Calculated properties

## Al₄SbN₃ [Cm]
r²SCAN results
mean interatomic distance between nitrogen and its 4 nearest neighbouring atoms: 1.982 Å
mean interatomic distance between antimony and its 4 nearest neighbouring atoms: 2.760 Å